Computed values

Q: What does r²SCAN+rVV10//rev-vdW-DF2 give for MoO₂Cl₂_ads → MoO₂Cl_ads + Cl_ads on silicon-terminated tetragonal MoSi₂(112) (remark: this method puts whole depositions too far uphill; the surface itself rearranges)?
A: The ΔE_r (each adsorbed species calculated separately) is -1.29 eV.

Q: What does r²SCAN give for an In atom (bonded to 6 O; 3.76 Å from the defect) at an O vacancy holding two H (charge 0; as two H on metals; the missing O was bonded to 3 In and 1 Ga; nearest metals In at 2.2 Å, In at 2.2 Å, In at 2.2 Å, Ga at 2.3 Å and In at 3.1 Å) in amorphous In-Ga-Zn-O (In:Ga:Zn = 4:1:1) (remark: not checked against measurements; a learned potential made the glass; with the core hole its sign may differ)?
A: The In 1s BE shift (initial state only) vs. mean In BE of the defect-free film is 0.15 eV and the initial-state ΔBE(In 1s) vs. the same atom without the defect is 0.02 eV.

Task: estimate the RPBE//rev-vdW-DF2 result for the reaction SiHBr2* → SiHBr* + Br* on Si-terminated NbSi2(10-12) (remark: not checked against measurements).
Answer: ΔE_r (each adsorbed species calculated separately) -0.67 eV

Task: estimate the rev-vdW-DF2//r²SCAN+rVV10 result for the reaction Ru(EtCp)* + H2 → RuH(EtCp)* + H* (with that H on an atom that held the fragment) on amorphous Si3N4 with 4.3 NH2 and 4.3 NH per nm², carrying the product of N-H* + Ru(EtCp)(dmpd) → N-Ru(EtCp)* + Hdmpd (1.16 nm² cell) (remark: not checked against measurements; a higher saddle may lie on the way; an unconfirmed saddle; its edge-sharing tetrahedra may be unusually reactive; one patch of a glass that a learned potential made; the precursor's own reaction is doubtful; the reference surface relaxed to a lower form; the slab has a lower form).
Answer: TS energy relative to separated reactants 0.75 eV

Task: estimate the ωB97M-V//ωB97X-D3(BJ) result for gaseous SnOBr⁻ (anion of: bromooxotin).
Answer: ground state multiplicity M 1

Q: What does LAK on r²SCAN geometries give for an O atom (bonded to 1 Ga and 2 Zn; 3.23 Å from the defect) at an O vacancy holding one H (charge +1; as H on metal; the missing O was bonded to 2 Ga and 2 Zn; nearest metals Ga at 1.9 Å, Zn at 2.1 Å, Zn at 2.5 Å, Ga at 3.0 Å and Zn at 3.1 Å) in amorphous In-Ga-Zn-O (In:Ga:Zn = 1:3:6) (remark: such values missed their lab check; a learned potential made the glass)?
A: The ¹⁷O quadrupolar coupling constant C_Q is 4.61 MHz.

Q: What does PBE0-D3(BJ)//ωB97X-D3(BJ) give for the gas-phase dissociation SbH2(OEt) → SbH(OEt) + H (remark: not checked against measurements)?
A: The 0 K bond dissociation energy is 2.65 eV.

Q: What does r²SCAN on r²SCAN+rVV10 geometries give for a surface Si atom (bonded to H and 3 Si; 0.3 Å below the adsorbate-free surface's top heavy atom) beside reacted CF3COOH (split into C2F3O2 (on Si) and H (on Si)) on bare Si(100), with buckled dimers (p(2×2)) (coverage 0.85 per nm²) (remark: other products may be lower)?
A: The initial-state Bader charge of Si (no core hole) is 0.81 e and the atoms-in-molecules (AIM) charge on Si with the core vacancy present and its charge counted is -0.75 e.

Q: What does HSE06 on r²SCAN geometries give for an O atom (bonded to 3 In and 1 Zn; 3.74 Å from the defect) at an O vacancy (charge 0; the missing O was bonded to 2 In and 3 Zn; nearest metals Zn at 1.7 Å, In at 2.0 Å, Zn at 2.2 Å, Zn at 2.6 Å and In at 2.6 Å) in a-InZnO (In:Zn = 1:1) (remark: such values missed their lab check; a learned potential made the glass; the sign means little, as η is near 1)?
A: The ¹⁷O quadrupolar coupling constant C_Q is 2.42 MHz.

Q: What does r²SCAN give for an In atom (bonded to 6 O; 2.53 Å from the defect) at interstitial H (charge +1; as a hydroxyl; nearest metals Ga at 2.4 Å, Ga at 2.5 Å, In at 2.5 Å, In at 2.6 Å and Ga at 3.1 Å) in a-InGaO (In:Ga = 1:1) (remark: such values missed their lab check, which had only other elements; a learned potential made the glass)?
A: The indium-115 quadrupolar coupling C_Q is -103 MHz and the quadrupole asymmetry parameter η is 0.36.

Q: What does HSE06+D3(BJ)//r²SCAN+rVV10 give for a cluster of 6 Au atoms on a MoS₂ monolayer (putative global minimum, unreacted with the surface) (remark: the same calculation in r2SCAN+rVV10 missed its lab check; the flat form isn't level)?
A: The E_b = [n E_adatom/slab − E_cluster/slab − (n − 1) E_slab]/n is 1.39 eV, the energy released per atom on forming the adsorbed cluster from free gas-phase atoms (positive if exothermic) is 2.34 eV and the energy to split into supported clusters of 4 and 2 atoms is 1.75 eV.

Task: estimate the rev-vdW-DF2 result for a pseudomorphic Pd overlayer on clean ZrN(100) (remark: the same calculation in r2SCAN+rVV10 missed its lab check on wetting).
Answer: formation energy per atom of monolayer 1 relative to the unstrained bulk metal (negative = wetting) 0.44 eV, formation energy per atom of monolayer 2 relative to the unstrained bulk metal -0.08 eV, formation energy per atom of monolayer 3 relative to the unstrained bulk metal 0.02 eV, change in surface free energy from the first ML at 0 K, with the metal chemical potential set to the bulk metal 0.67 J/m2 and −E_ads per atom for the first monolayer, relative to free atoms (positive = bound) 3.58 eV

Q: What does HISS give for amorphous indium gallium oxide (2:1 In:Ga) with one O replaced by N (at an O site originally bonded to Ga at 1.85 Å, In at 2.17 Å, In at 2.18 Å, Ga at 2.23 Å, Fermi level at the conduction band minimum, against ½N2 and ½O2) (remark: a learned potential made the glass; not checked against measurements, and a related check on crystals missed; a single hole may be bound too weakly; one site in one model)?
A: The defect formation energy E^f[X^q] for q = 0 is 4.75 eV.

Q: What does r²SCAN ΔSCF on r²SCAN+rVV10 geometries give for a C atom (bonded to 3 H and C; C-C 1.48 Å) of intact adsorbed acetylacetone (enol) on bare CoSi₂(111) slab whose topmost trilayer is Si–Co–Si (adsorption density 0.91 nm⁻²) (remark: not checked against measurements)?
A: The core-level C 1s binding-energy shift (relative to C bonded to 3 H and C in gaseous Hacac, 1.49 Å from its heavy neighbour, after adding the adsorbate-free surface's work function) is -0.75 eV, the initial-state part of the C 1s shift (relative to C bonded to 3 H and C in gaseous Hacac, 1.49 Å from its heavy neighbour, after adding the adsorbate-free surface's work function) is 1.30 eV and the final-state (screening) part of the C 1s shift (relative to C bonded to 3 H and C in gaseous Hacac, 1.49 Å from its heavy neighbour, after adding the adsorbate-free surface's work function) is -2.05 eV.

Task: estimate the transition-state theory on HSE06-D3(BJ)//r²SCAN+rVV10 result for the reaction Si-H* + SiHCl3 → Si-Cl* + SiH2Cl2 on H/Si₀.₅Ge₀.₅(100)-(2×1) (two H per dimer, one on each atom) (10 Pa gas pressure, 1.22 nm² cell) (remark: r2SCAN+rVV10 missed its lab check on sticking probabilities; one random arrangement of the alloy; with estimated vibrations).
Answer: base-10 logarithm of the per-site net rate in s⁻¹ at 150 °C, assuming no competing reactions -12.7, base-10 logarithm of the per-site net rate in s⁻¹ at 250 °C, assuming no competing reactions -10.3, base-10 logarithm of the per-site net rate in s⁻¹ at 350 °C, assuming no competing reactions -8.6 and base-10 logarithm of the per-site net rate in s⁻¹ at 450 °C, assuming no competing reactions -7.3

Q: What does transition-state theory on rev-vdW-DF2//r²SCAN+rVV10 give for the reaction O-[C4H12NSi]* + MoOF4 → O-MoOF3* + [C4H12NSi]F at a full inhibitor layer of bis(dimethylamino)dimethylsilane (bound by SiMe2(NMe2)2 + H* → SiC4H12N* + C2H7N; 2.1 per nm²) on amorphous SiO₂ surface with an OH density of 4.1 nm⁻² (10 Pa gas pressure, 1.45 nm² cell) (remark: not checked against measurements; one patch of a glass that a learned potential made; the slab has a lower form; with estimated vibrations)?
A: The log10 of the rate constant from the adsorbed state in s⁻¹ at 400 °C is -2.6.

Q: What does r²SCAN on r²SCAN+rVV10 geometries give for 2H-stacked WSe₂ (P63/mmc) in which nitrogen substitutes for 2.08% of the selenium atoms (impurity density 6.7×10²⁰ cm⁻³) (layered bulk crystal, periodic neutral dopants, pristine r2SCAN+rVV10 cell, no SOC) (remark: not checked against measurements; its carriers are neither clearly free nor bound; the valence band edge is ill-defined)?
A: The calculated average energy above E_v of the dopant-induced gap band in the minority-spin channel is 0.07 eV, the calculated onset of the impurity band in the gap (minority spin, VBM set to zero) is -0.05 eV, the calculated energy from the top of the valence band to the top of the minority-spin impurity band within the bandgap is 0.23 eV, the band filling of the minority-spin impurity states in the gap is 31 %, the N-projected weight of the in-gap impurity band (minority spin) is 12 % and the projection of the spin-down (minority) in-gap impurity band onto the atoms adjacent to N is 16 %.

Task: estimate the HSE06 on r²SCAN geometries result for amorphous InGaZnO4 of low density (5.24 g/cm³) (defect-free) (remark: such values missed their lab check; a learned potential made the glass).
Answer: mean size of the quadrupole coupling C_Q of ⁶⁷Zn (highest of 8 quenched samples) 30.2 MHz, scatter (1σ) of the mean size of the quadrupole coupling C_Q of ⁶⁷Zn (over 8 quenched samples) 2.2 MHz, mean size of the quadrupole coupling C_Q of ⁷¹Ga (mean over 8 quenched samples) 16.5 MHz, mean size of the quadrupole coupling C_Q of ⁷¹Ga (lowest of 8 quenched samples) 14.5 MHz, mean size of the quadrupole coupling C_Q of ⁷¹Ga (highest of 8 quenched samples) 18.2 MHz and scatter (1σ) of the mean size of the quadrupole coupling C_Q of ⁷¹Ga (over 8 quenched samples) 1.2 MHz

Q: What does r²SCAN give for a Pᵢ center in Ge (charge state +1)?
A: The d_NN(P–Ge) is 2.21 Å, the spring constant for stretching between phosphorus and the closest germanium atom is 13.6 eV/Å², the d(P–Ge) for the 2nd–3rd nearest Ge atoms is 2.34 Å, the P–Ge stretching force constant for the 2nd to 3rd nearest Ge atoms is 7.0 eV/Å², the P–Ge distance (4th to 5th nearest Ge atoms) is 2.99 Å and the bond-stretching force constant k between P and its 4th through 5th closest Ge atoms is 1.2 eV/Å².

Q: What does CCSD(T)//ωB97X-D3(BJ) give for the gas-phase dissociation GeHMe3 → GeMe3 + H (remark: not checked against measurements)?
A: The 0 K bond dissociation energy is 3.67 eV.

Task: estimate the scalar-relativistic MP2 result for an isolated Pt⁰–Hg⁰ atom pair (zero of energy at infinitely separated atoms, lowest electronic state obtained) (remark: not checked against measurements).
Answer: interaction energy at a separation of 0.45 Å 8157.6 eV, interaction energy at a separation of 0.9 Å 581.6 eV, interaction energy at a separation of 1 Å 363.2 eV and interaction energy at a separation of 1.1 Å 233.3 eV

Q: What does GGA-PBEsol give for Pb-doped polar orthorhombic Hf₀.₅Zr₀.₅O₂ (Pca2₁) with Pb on 3.12% of cation sites and charge-compensating vacancies on 1.56% of O sites (stress-free, one Zr₁₆Hf₁₅PbO₆₃ SQS, monodomain, 1 = long axis, 3 = polarization direction with fluorite as the nonpolar reference) (remark: not checked against measurements)?
A: The d33 is -2.1 pm/V, the d31 is -2.5 pm/V, the d32 is -3.0 pm/V, the d15 is -2.9 pm/V, the d24 is 8.6 pm/V and the effective piezoelectric coefficient d33,f of a clamped film along c is -3.86 pm/V.

Q: What does GGA-PBEsol give for orthorhombic IrCuB (Fdd2) (r²SCAN geometry, c < a < b setting)?
A: The a-axis ρ₀λ figure of merit in the constant-mean-free-path approximation is 44.7 ×10⁻¹⁶ Ω m², the product of bulk resistivity and electron mean free path for current along b, with constant mean free path is 36.0 ×10⁻¹⁶ Ω m², the resistivity–mean free path product for transport along c, constant-λ approximation is 30.6 ×10⁻¹⁶ Ω m² and the resistivity × mean free path (constant MFP, based on direction-averaged conductivity) is 36.2 ×10⁻¹⁶ Ω m².

Q: What does r²SCAN-D4//ωB97X-D3(BJ) give for gaseous TiI (name: titanium monoiodide) (remark: an electronic state is unsure)?
A: The vertical ionization potential is 6.96 eV.